Calculated properties

| formula | symmetry | method | universal anisotropy index |
|---|---|---|---|
| Sc2FeAg | P4/mmm | r2SCAN | 0.18 |
| LaNiPdSn₂ | P4/nmm, tetragonal | r2SCAN | 0.57 |
| BaPd₂Zn₂ | Fddd, orthorhombic | r2SCAN | 4.4 |
| Y6GaSi2 | Immm | r2SCAN | 0.09 |
| Ca₂NiAu₃Al₄ | P4̄m2, tetragonal | r2SCAN | 0.20 |
| Ni₂RhS₄ | Imma, orthorhombic | r2SCAN | 0.06 |
| HfTi2Pd2 | I4/mmm | r2SCAN | 0.52 |
| V6PtAl | Pm-3 | r2SCAN | 0.23 |